Simulation summary

r²SCAN+D3(BJ) run on ordered Si₀.₇₅Ge₀.₂₅S [Cm] finished: excess enthalpy over a mechanical mixture of Cmc21 SiS and Cmc21 GeS = 0.502 meV atom⁻¹